First-principles data

We ran r2SCAN on the (010) surface plane of Al<sub>2</sub>BeO<sub>6</sub>Si (Cmce) and found that its γ<sub>surf</sub> is 1.6 J m-2.
We ran r2SCAN on the (101) surface of KZr2N3 (I4/mmm) (remark: may be polar) and found that its γ<sub>surf</sub> is 1.5 J m-2.
When the (001) surface plane of ReSSe (P-1) is calculated with r²SCAN+rVV10, the γ<sub>surf</sub> is 0.2 J m-2.
When the (103) surface of SmCu2Si2 (I4/mmm) is calculated with r2SCAN, the γ<sub>surf</sub> is 1.4 J m-2.
We ran r2SCAN on the (411) surface of Ti4As3 (I-43d) and found that its γ<sub>surf</sub> is 1.4 J m-2.
We ran r2SCAN on the (211) surface of CsCl-type RhIn (Pm-3m) and found that its γ<sub>surf</sub> is 1.4 J m-2.
We ran r2SCAN on the (102) surface plane of CoOs<sub>3</sub>Si<sub>6</sub> (P-4c2) and found that its γ<sub>surf</sub> is 1.6 J m-2.
When the (102) surface plane of AlCa<sub>2</sub>CuO<sub>3</sub>S (P4/nmm) is calculated with r2SCAN, the γ<sub>surf</sub> is 0.9 J m-2.
We ran r2SCAN on the (11-1) surface of Cu2Al2SeS3 (C2) and found that its γ<sub>surf</sub> is 0.6 J m-2.
When the (01-15) surface of TeO3 (R-3c) is calculated with r2SCAN, the γ<sub>surf</sub> is 1.6 J m-2.
When the (11-23) surface plane of Ge<sub>2</sub>Os<sub>5</sub>Ti<sub>3</sub> (R-3m) is calculated with r²SCAN+rVV10 (remark: may be polar), the γ<sub>surf</sub> is 3.3 J m-2.
When the (010) surface plane of Gd<sub>3</sub>HK<sub>3</sub>NO<sub>5</sub> (Cm) is calculated with r2SCAN, the γ<sub>surf</sub> is 1.1 J m-2.
When the (001) surface of LiAgZn2Si2O6(OH)2 (P1) is calculated with r²SCAN+D4, the γ<sub>surf</sub> is 0.5 J m-2.
When the (001) surface plane of Al<sub>12</sub>Ba<sub>3</sub>S<sub>20</sub> (Pm) is calculated with r2SCAN, the γ<sub>surf</sub> is 0.6 J m-2.
When the (100) surface plane of CoGe<sub>4</sub>Ni<sub>3</sub>Zr<sub>4</sub> (P-43m) is calculated with r2SCAN, the γ<sub>surf</sub> is 1.9 J m-2.
We ran r2SCAN on the (210) surface of LaNbO3 (Pnma) and found that its γ<sub>surf</sub> is 1.0 J m-2.